Simulation summary

Within HSE06+D3(BJ), Li substituting for In in InSiTe3 (P-31m) (1 in 6) is found to have a computed largest gap near EF of 0.790 eV and a computed ε(lowest unoccupied) − ε(highest occupied) of 0.000 eV.